hydroxylated monoclinic HfO2 (-111) facet with 2.3 terminal OH and 2.3 μ-OH groups per nm², surface O atom (bonded to 3 Hf, and to Al of the adsorbate; 1.1 Å below the adsorbate-free surface's top heavy atom) beside intact adsorbed AlCl3, 0.76 nm⁻² coverage by r2SCAN+rVV10 → shortest bond length O-Hf 2.23 Å, longest bond length O-Hf 2.27 Å, bond length O-Al (to the adsorbate) 1.94 Å